RbBiF4 (space group R-3m) / r2SCAN meta-GGA / density: 5.61 g/cm^3 / energy relative to competing phases: 22 meV per atom / energy of cohesion: 3.83 eV atom⁻¹ [experiment: RbBiF4 (Fm-3m): density = 6.3 g/cm³]
AcH3 (space group P63/m) / r2SCAN meta-GGA / density: 5.26 g/cm^3 / energy relative to competing phases: 111 meV per atom / energy of cohesion: 3.20 eV atom⁻¹
CsZnNbTe4 (space group I-4, no. 82) / r2SCAN meta-GGA / density: 4.90 g/cm^3 / energy of cohesion: 3.21 eV atom⁻¹
ThSbTe (space group I4/mmm, no. 139) / r2SCAN meta-GGA / density: 8.83 g/cm^3 / energy relative to competing phases: 24 meV per atom / energy of cohesion: 4.78 eV atom⁻¹ / D(EF): 0.37 per eV per atom
SrGeC3 (space group P6/mmm, no. 191) / r2SCAN meta-GGA / density: 4.28 g/cm^3 / energy of cohesion: 5.94 eV atom⁻¹ / D(EF): 0.26 per eV per atom
CaHI (space group P4/nmm, no. 129) / optB86b-vdW / density: 4.01 g/cm^3 / energy relative to competing phases: -35 meV per atom [experiment: density = 3.65 g/cm³ (PbClF type, 298 K)]
Sc3GaBr3 (space group Pm-3m) / r2SCAN+rVV10 / density: 4.54 g/cm^3 / energy relative to competing phases: 83 meV per atom / energy of cohesion: 4.17 eV atom⁻¹ / D(EF): 0.27 per eV per atom
Ag3P16I3 (space group Pmn21, no. 31) / r2SCAN meta-GGA / density: 3.54 g/cm^3 / energy of cohesion: 3.10 eV atom⁻¹
SrPt2Ge (space group R-3m) / r2SCAN meta-GGA / density: 10.37 g/cm^3 / energy of cohesion: 5.03 eV atom⁻¹ / D(EF): 0.44 per eV per atom
α-GeSe (space group Pnma) / vdW-DF-cx / density: 5.61 g/cm^3 / energy relative to competing phases: 8 meV per atom [experiment: density = 5.52 g/cm³ (orthorhombic)]
Li2MgI4 (space group Pmn21) / r2SCAN+rVV10 / density: 3.64 g/cm^3 / energy of cohesion: 2.82 eV atom⁻¹
KAu2P (space group P4/nmm) / r2SCAN+rVV10 / density: 7.85 g/cm^3 / energy relative to competing phases: -16 meV per atom / energy of cohesion: 3.43 eV atom⁻¹
KCo2P2 (space group I4/mmm, no. 139) / r2SCAN+rVV10 / density: 4.23 g/cm^3 / energy relative to competing phases: -74 meV per atom / energy of cohesion: 4.18 eV atom⁻¹ / D(EF): 0.32 per eV per atom
NiCuZn (space group P4mm, no. 99) / r2SCAN meta-GGA / density: 8.97 g/cm^3 / energy relative to competing phases: 38 meV per atom / energy of cohesion: 3.47 eV atom⁻¹ / D(EF): 0.32 per eV per atom
AlTeI (space group P21/c, no. 14) / optB86b-vdW / density: 4.38 g/cm^3 / energy relative to competing phases: -30 meV per atom
La2Cu2I (space group P-6m2, no. 187) / r2SCAN+rVV10 / density: 6.52 g/cm^3 / energy relative to competing phases: -52 meV per atom / energy of cohesion: 4.31 eV atom⁻¹ / D(EF): 0.63 per eV per atom